Simulation summary

weberite-type TaLa$_3$O$_7$ | HSE06 hybrid DFT | E$_f$: -3.48 eV/atom
(010) orthorhombic Nb$_3$SiTe$_6$ surface (Pnma, no. 62) | r²SCAN+D4 | surface energy γ: 0.15 J/m²
Sr4Hf3SnO12 (P-1), (110) surface | r2SCAN meta-GGA | surface energy γ: 1.32 J/m²
orthorhombic NiMgSiO$_4$ (Imma, no. 74) | r²SCAN+U | E$_f$: -2.59 eV/atom
hexagonal Mo$_5$Ge$_3$C (P6$_3$/mcm, no. 193) | r2SCAN meta-GGA | surface formation energy of the most favourable termination of the easiest face at the C-rich extreme: 1.24 J/m² | electron work function for the energetically most favorable surface orientation and termination in the carbon-rich limit: 4.54 eV
hexagonal RhNiMg$_4$ (P6$_2$22, no. 180) | r²SCAN+rVV10 | E$_f$: -0.23 eV/atom
rock-salt yttrium monoselenide (Fm$\bar{3}$m, no. 225) | r²SCAN+rVV10 | crystal density: 5.90 g/cm^3 | energy relative to the most stable decomposition products: -37 meV atom⁻¹ | cohesion energy: 5.56 eV/atom | N(E$_F$): 0.49 per eV per atom
cubic Al$_3$InP$_4$ (P$\bar{4}$3m, no. 215), Sn$_\text{P}$ defect | r²SCAN, against HSE06's band edges | donor ionisation energy (E$_C$ − E$_D$): 1.84 eV | acceptor level above the VBM: 1.16 eV | depth of the deepest CTL from the closest band edge: 1.16 eV | peak emission energy E$_{em}$ of the defect: 0.96 eV | classical energy barrier to non-radiative capture at the defect: 0.82 eV
Ba3Ta2S7 (I4/mmm) | r2SCAN meta-GGA | magnetic moment: 0.00 μB/atom
trigonal CrCaTeO$_6$ (P$\bar{3}$1c, no. 163) | r²SCAN+rVV10 | magnetic moment: 0.00 μB/atom
Ni3Se8 (R-3) | r2SCAN meta-GGA | E$_f$: -0.23 eV/atom
monoclinic YSeO$_3$F (P2$_1$/c, no. 14) | r²SCAN+rVV10 | atomic volume: 13.2 Å^3/atom